{"formula": "elemental silicon", "case": "pair made of substitutional antimony and substitutional platinum (Sb_Si–Pt_Si), charge 0, spin 1/2, about Cs symmetry, nucleus: Si with 4 Si at 2.35 to 2.37 Å, 5.94 Å from the atom with the most spin, mean of 2 alike", "xc": "DD-PBE0 on HSE06 geometries", "spin density integrated over the atom's Voronoi cell [electrons]": 0.022}